SiH3(NMe2) adsorbed on fluorinated MgO(111), with 13.1 bridging F per nm², coverage 1.09 per nm², intact by r2SCAN+rVV10 → Bader charge on the adsorbate (net, positive for electron loss) 0.03 e, vacuum level shift upon adsorption -0.11 eV